Computed values

According to TASK on r²SCAN geometries, Pb-substituted InP (F-43m, In-site dopant fraction 6.25%, dopant concentration 1.2×10²¹ cm⁻³) (periodic array of neutral dopants, at the undoped r2SCAN+rVV10 lattice, no spin-orbit coupling) (remark: not checked against measurements; its carriers are neither clearly free nor bound) has a theoretical mean energy of the majority-spin Pb s level in the gap (above the valence band edge) of 1.16 eV, a theoretical bottom of the majority-spin Pb s level in the gap (above the valence band edge) of 0.94 eV, a theoretical top of the majority-spin Pb s level in the gap (above the valence band edge) of 1.23 eV, a filling of the majority-spin Pb s level in the gap of 98 % and a share on Pb of the majority-spin Pb s level in the gap of 28 %.